DFT results

| Compound | Symmetry | Functional | Result | experiment |
|---|---|---|---|---|
| Mg2Ti2Se5 | P1 | r²SCAN+rVV10 | density 4.84 g/cm³; energy above competing phases 42 meV/atom; cohesive energy 4.37 eV/atom; states at Fermi level 0.12 per eV per atom | - |
| Ni9S8 | Fm-3m | r2SCAN | density 5.20 g/cm³; energy above competing phases 26 meV/atom; cohesive energy 4.30 eV/atom; states at Fermi level 0.74 per eV per atom | Ni9S8 (godlevskite, C222): density = 5.273 g/cm³ (calculated from X-ray cell) |
| ScFe2P | Fm-3m | r2SCAN | density 6.73 g/cm³; energy above competing phases 635 meV/atom; cohesive energy 4.40 eV/atom | - |
| Mn2ZnC | P4/nmm | r2SCAN | density 6.70 g/cm³; energy above competing phases 85 meV/atom; cohesive energy 3.90 eV/atom; states at Fermi level 0.29 per eV per atom | - |
| LaNbF7 | P21/c | r²SCAN+rVV10 | density 5.07 g/cm³; energy above competing phases 48 meV/atom; cohesive energy 5.71 eV/atom | - |
| HfTaCr4 | F-43m | r2SCAN | density 11.13 g/cm³; cohesive energy 4.65 eV/atom; states at Fermi level 0.522 per eV per atom | - |
| Sr3La2As4 | P41212 | r2SCAN | density 5.21 g/cm³; energy above competing phases 45 meV/atom; cohesive energy 4.28 eV/atom | - |
| Cu3MoO3 | Cmmm | r2SCAN | density 6.27 g/cm³; energy above competing phases 42 meV/atom; cohesive energy 4.84 eV/atom; states at Fermi level 0.19 per eV per atom | - |
| Fe2PdSn | P3m1 | r2SCAN | density 8.91 g/cm³; energy above competing phases 90 meV/atom; cohesive energy 4.33 eV/atom; states at Fermi level 0.57 per eV per atom | - |
| LiYTeS | P3m1 | r²SCAN+rVV10 | density 4.03 g/cm³; cohesive energy 4.69 eV/atom | - |
| PtHfIrO6 | P21/c | r²SCAN+rVV10 | density 11.23 g/cm³; energy above competing phases 42 meV/atom; cohesive energy 5.97 eV/atom; states at Fermi level 0.21 per eV per atom | - |
| Sc4B | I4/mmm | r2SCAN | density 2.85 g/cm³; energy above competing phases 212 meV/atom; cohesive energy 4.52 eV/atom; states at Fermi level 0.72 per eV per atom | - |
| YMnO2(BO3) | P3c1 | r²SCAN+U | density 4.51 g/cm³; energy above competing phases 38 meV/atom | - |
| MnRu2O6 | P-31m | r²SCAN+U | density 6.06 g/cm³; energy above competing phases 60 meV/atom; states at Fermi level 0.05 per eV per atom | - |
| MnO | Pca21 | r²SCAN+U | density 4.37 g/cm³; energy above competing phases 19 meV/atom | MnO (manganosite, Fm-3m): density = 5.364 g/cm³ |
| Mn2FeF6 | P42/mnm | r²SCAN+U | density 4.01 g/cm³; energy above competing phases 2 meV/atom | - |